First-principles data

monoclinic Cs₄RuO₄ (space group #12) / DFT-r2SCAN / magnetic moment: 0.22 μB per atom
monoclinic Ca₃Ga₅ (space group #11), neutral H at an interstitial site (Hᵢ), Ga-rich environment, 32 atoms per supercell / DFT-PBEsol / formation energy: -0.22 eV
Hf2NiGeSi (space group C2/m) / PET-OMat-S (machine-learned potential) / shear modulus (Hill average): 80.57 GPa / Young's modulus (Hill average): 205.7 GPa / Poisson's ratio (Hill average): 0.277 / longitudinal speed of sound in a polycrystal: 4.941 km/s / transverse speed of sound in a polycrystal: 2.745 km/s / elastic Debye temperature: 360.9 K
cubic Ga₃Se₄ (space group #215), neutral C at an interstitial site (Cᵢ), Se-rich environment, 28 atoms per supercell / PET-OMat-S (machine-learned potential) / formation energy: 2.50 eV
cubic Mn₂FeGa, (110) slab, 6.0 Å slab / HISS / density of states within about 0.2 eV of the Fermi level: 0.205 states/eV per atom / spin polarisation near the Fermi level: 12.01 % / largest spin moment on one atom: 4.171 μB
BaCa2Au2 (space group I4/mmm) / SevenNet-0 (machine-learned potential) / lowest optical phonon at the zone centre (negative if imaginary): 31.57 cm⁻¹
tetragonal Ti₄FeZn (space group #123), (110) slab, 8.3 Å slab / MS0 / magnetic moment: 0.35 μB per atom
tetragonal K₂FeGeTe₄ (space group #121), Cu substitutional on Fe (Cu_Fe), 1-in-4 replacement / DFT-PBEsol / net spin moment of the cell: 13 μB / largest spin moment on one atom: 3.305 μB
orthorhombic SrYAgSSe₂ (space group #63), (110) slab, 7.8 Å slab / DFT-PBEsol / surface energy: 0.71 J/m²
tetragonal Ba₂InO₃Br (space group #129) / DFT-HSE06 / calculated band gap: 3.30 eV
trigonal Pt₃Cu₂ (space group #164), (101̄0) slab, 4.7 Å slab / HISS / work function: 5.32 eV
monoclinic Au₈Ga₃Sn₂ (space group #12) / DFT-r2SCAN / lattice constant a: 13.85 Å / lattice constant b: 7.840 Å / lattice constant c: 5.051 Å / density: 12.51 g/cm³ / mean distance to the nearest neighbour: 2.619 Å / β of the conventional cell: 101.8 °